Q: What does rev-vdW-DF2 give for Ir(CH2CHCH2)(CO)2 adsorbed on Ir(111)?
A: The shortest bond between an Ir atom of the adsorbate and an Ir atom of the surface is 2.56 Å, the minimum bond length from adsorbed-species carbon to surface iridium is 1.93 Å, the d_max(Ir-C) within the adsorbate is 2.17 Å, the max. C-C bond length (adsorbate) is 1.43 Å and the carbon–oxygen bond length in the adsorbate is 1.18 Å.